DFT results

AlInLi2SeS3 (Cm)
functional: r2SCAN meta-GGA
remark: doubtful
hole effective mass (harmonic mean over directions): 1.345 m₀

Mg2CaSe3 (P-3m1)
functional: AK13
hole effective mass (harmonic mean over directions): 0.604 m₀

ordered CdS0.2Se0.8 (I-4m2)
functional: SOGGA
hole effective mass (harmonic mean over directions): 0.163 m₀

Ca6Se5 (C2/m)
functional: r2SCAN meta-GGA
remark: doubtful
hole effective mass (harmonic mean over directions): 1.730 m₀

CaMg3Ta2N6 (P1)
functional: optB86b-vdW
remark: doubtful
hole effective mass (harmonic mean over directions): 2.220 m₀

MnCu2SiS3Te (Cm)
functional: HSE06 hybrid DFT
remark: not the ground state
hole effective mass (harmonic mean over directions): 0.730 m₀
largest local magnetic moment (spin contribution): 4.488 μ_B

Au2RbCsO4 (Amm2)
functional: r²SCAN+D3(BJ)-ATM
hole effective mass (harmonic mean over directions): 2.195 m₀
frequency of the highest optical mode at Γ in the computed cell: 607.0 cm^-1
mixing enthalpy with respect to Cmcm RbAuO2 and Cmcm CsAuO2: 7.793 meV atom⁻¹

Mg3Te2S (Cm)
functional: rVV10
remark: doubtful
hole effective mass (harmonic mean over directions): 0.476 m₀

HgCd2MgSe4 (I-42m)
functional: GLLB-SC
hole effective mass (harmonic mean over directions): 0.299 m₀

AgSr2LiP2 (P-6m2)
functional: r2SCAN meta-GGA
hole effective mass (harmonic mean over directions): 0.171 m₀

SnW2S3Se3 (Cm)
functional: r²SCAN+D3(BJ)
hole effective mass (harmonic mean over directions): 0.806 m₀

Ca2LiSbO (P4/mmm)
functional: DFT (PBEsol)
remark: doubtful: the gap is so narrow that the bands may be inverted
hole effective mass (harmonic mean over directions): 0.079 m₀

K4TeSe (P4/mmm)
functional: PBEsol+D3(BJ)-ATM
remark: doubtful
hole effective mass (harmonic mean over directions): 2.313 m₀

Sc4GeO8 (C2/m)
functional: r2SCAN meta-GGA
remark: doubtful
hole effective mass (harmonic mean over directions): 6.701 m₀

Al5AsSb4 (Imm2)
functional: HLE16
hole effective mass (harmonic mean over directions): 0.222 m₀

ordered MgS0.25Te0.75 (Cm)
functional: r²SCAN+SOC
hole effective mass (harmonic mean over directions): 0.462 m₀

LiTiRuAs (F-43m)
functional: DFT-LDA
hole effective mass (harmonic mean over directions): 0.762 m₀

TeSe5 (C2)
functional: TASK
hole effective mass (harmonic mean over directions): 0.210 m₀

PtSr2TeO6 (C2/m)
functional: DFT (PBEsol)
remark: doubtful: two programs disagree under PBEsol
hole effective mass (harmonic mean over directions): 3.057 m₀

InLaF6 (R-3)
functional: DFT (PBEsol)
remark: doubtful
hole effective mass (harmonic mean over directions): 1.516 m₀

ZnScAsO (P4/nmm)
functional: r2SCAN meta-GGA
hole effective mass (harmonic mean over directions): 0.364 m₀

VCu2NaSe4 (P-42m)
functional: HISS+SOC
remark: doubtful
hole effective mass (harmonic mean over directions): 0.615 m₀

YInS2 (R-3m)
functional: TM
hole effective mass (harmonic mean over directions): 0.303 m₀

AuLi3Se2 (R-3c)
functional: r2SCAN meta-GGA
hole effective mass (harmonic mean over directions): 0.652 m₀

Ga2Cu2S3Se (Cm)
functional: vdW-DF-C09
remark: doubtful: the gap is so narrow that the bands may be inverted
hole effective mass (harmonic mean over directions): 0.563 m₀

GaIn3Ag4O8 (P-3m1)
functional: DFT (PBEsol)
remark: doubtful
hole effective mass (harmonic mean over directions): 1.225 m₀

LuYO3 (R32)
functional: DFT (PBEsol)
remark: doubtful
hole effective mass (harmonic mean over directions): 1.911 m₀

InAlO3 (Cmc21)
functional: rVV10
hole effective mass (harmonic mean over directions): 1.836 m₀
arithmetic mean of the Voigt and Reuss shear moduli: 40.68 GPa
isotropic Young's modulus in the Voigt–Reuss–Hill (VRH) scheme: 102.4 GPa
ν (Hill average): 0.259

TlPF4 (C2)
functional: r2SCAN meta-GGA
remark: doubtful
hole effective mass (harmonic mean over directions): 3.241 m₀

YRbSSe (R3m)
functional: DFT (PBEsol)
hole effective mass (harmonic mean over directions): 0.484 m₀

Cd4PbTe2Se3 (Cm)
functional: DFT-LDA
hole effective mass (harmonic mean over directions): 1.034 m₀

Cu4InY3O8 (R-3m)
functional: DFT (PBEsol)
remark: doubtful
hole effective mass (harmonic mean over directions): 3.149 m₀